First-principles data

crystal	symmetry	system	theory	remark	result
monoclinic HfO$_{2}$	-	oxygen vacancy paired with a substitutional titanium impurity at the hafnium site, charge 0, spin 1, on the O site with 3 Hf at a mean 2.08 Å, about C1 symmetry, nucleus: Ti with 6 O at 2.04 to 2.26 Å, part of the defect and with the most spin	r2SCAN on HSE06 geometries	not checked against measurements; the sign means little, as η is near 1	C$_{Q}$(⁴⁷Ti) -36.3 MHz
ZnGaInO$_{4}$	#10	indium vacancy, Ga and Zn ordered in rows, charge -1, spin 1, on the In site with 6 O at a mean 2.19 Å, about C2h symmetry	r2SCAN on HSE06 geometries	this charge is never the stable one	integrated spin density summed over all Ga sites -0.01 electrons; integrated spin density summed over all In sites -0.02 electrons; integrated spin density summed over all O sites 1.98 electrons; integrated spin density summed over all Zn sites 0.05 electrons
Al(CH$_{3}$CH(CH$_{2}$)CH$_{3}$)2* + CuCl* → Al(CH$_{3}$CH(CH$_{2}$)CH$_{3}$)2Cl* + Cu* on the Al-terminated θ-CuAl$_{2}$(001) surface	-	-	RPBE//rev-vdW-DF2	this method puts whole depositions too far uphill; the surface itself rearranges	Δ$_{r}$E for separately adsorbed species -0.07 eV
single N-for-Si substitution 4.9 Å under the mixed Ni–Si termination of NiSi(111)	-	b < a < c setting	RPBE on rescaled rev-vdW-DF2 geometries	the same calculation in rev-vdW-DF2 missed its lab check on pure metals	N-on-Si defect formation energy E$_{f}$ (chemical potentials: gas-phase NH$_{3}$ − 3/2 H$_{2}$ for N, elemental solid for Si) 4.10 eV
thermal ALD of Ru on Ru(0001) from RuCl4, then H2	-	doses: 10 Pa for 2 s then 100 Pa for 10 s, with 5 s purges	a mean-field microkinetic model on rev-vdW-DF2 (worse than guessing on published processes)	this model missed its lab check; no growth of Ru; that may be false, as this functional puts deposition too far uphill	net areal density of Ru atoms added per cycle at 100 °C 0.00 atoms/nm²
MoCl$_{4}$(a) + Si(a) → MoCl$_{3}$(a) + SiCl(a) on Mo$_{3}$Si(110) (Si-terminated)	-	-	harmonic transition-state theory on r2SCAN+rVV10//rev-vdW-DF2	the same calculation in rev-vdW-DF2 missed its lab check on barriers	lg(k$_{f}$/s⁻¹) at 200 °C, site-normalised, unit coverages 6.4; lg(k$_{f}$/s⁻¹) at 300 °C, site-normalised, unit coverages 7.6; lg(k$_{f}$/s⁻¹) at 400 °C, site-normalised, unit coverages 8.4; log10 of the reverse reaction rate per site in s⁻¹ at unit coverages and 300 °C 3.5
gaseous GeH(OH)2⁺	-	singlet, cation of: hydridodihydroxogermanium	ωB97X-D3(BJ)	-	zero-point energy 0.977 eV; lowest harmonic vibrational frequency 237 cm⁻¹; highest normal-mode frequency (harmonic) 3814 cm⁻¹
rhombohedral AlLaO$_{3}$	-	oxygen divacancy, lowest formation energy configuration for each q	DFT-HSE06	rough, as the host's stress is far from linear; not checked against measurements	V$_{rel}$ (q = 0) -2.1 Å³; dE_f/dε for biaxial strain in the (001) plane, tension positive, q = 0 50 meV/%; dE_f/dε for uniaxial stress ∥ [100] (ε > 0 in tension, q = 0, min. over orientations) -15 meV/%; highest slope of formation energy vs. tensile strain among defect orientations, uniaxial stress along [100], charge 0 53 meV/%
Ga$_{0.75}$Sc$_{0.25}$N:Y (2.08 cat%), layered hexagonal structure with the layers fixed flat	-	σ = 0, single SQS configuration, Ga$_{35}$Sc$_{12}$YN$_{48}$	DFT (LDA)	the same calculation in HSE06 missed its lab check	computed bandgap energy (counting any defect levels) 1.72 eV
the gas-phase reaction Si(CH3)3(OCH3) + Si(OH)(CH3)(OSiH3)2 → Si(CH3)(OSiH3)2(OSi(CH3)3) + CH3OH	-	second reactant: a molecular model of a silanol beside a methyl; surface modeled: a low-k organosilicate	transition-state theory with Eckart tunneling on ωB97M-V//ωB97X-D3(BJ)	not checked against measurements	common logarithm of the limiting high-pressure reaction probability per collision at 100 °C -21.1; common logarithm of the limiting high-pressure reaction probability per collision at 200 °C -18.3; common logarithm of the limiting high-pressure reaction probability per collision at 300 °C -16.6; common logarithm of the limiting high-pressure reaction probability per collision at 400 °C -15.3
pristine (100) face of TiN	-	ordered monolayer of the amine C18H39N (R-NH2 → RNH2*, R = octadecyl)	BEEF-vdW on rev-vdW-DF2 geometries	this kind of calculation missed its lab check	surface coverage that minimizes the energy per molecule (out of 3.2, 3.74 and 4.48) 4.48 molecules/nm²
dissociation of adsorbed HCOO into adsorbed HCO and O on Mo(321)	-	-	harmonic transition-state theory on optB88-vdW//rev-vdW-DF2	the same calculation in rev-vdW-DF2 missed its lab check on barriers	base-10 logarithm of the forward reaction rate constant in s⁻¹ at 200 °C 8.7; base-10 logarithm of the forward reaction rate constant in s⁻¹ at 300 °C 9.3; base-10 logarithm of the forward reaction rate constant in s⁻¹ at 400 °C 9.8; log10 of the reverse reaction rate per site in s⁻¹ at unit coverages and 300 °C -0.9